## Hf atom at the [1-100]-axis symmetric tilt grain boundary on the (11-22) plane of hcp Ru, Ru substitutional site, 1.2 Å off the boundary plane, 1 solute/0.95 nm²
r2SCAN results
remark: this method missed its lab check
segregation energy ΔE_seg from a bulk Ru substitutional site (negative if bound): -0.20 eV